Simulation summary

Formula & Symmetry & Method & Formation energy from the elements [eV per atom] \\
\hline
LaY$_2$ScS$_6$ & No. 146 & r2SCAN+rVV10 & -2.33 \\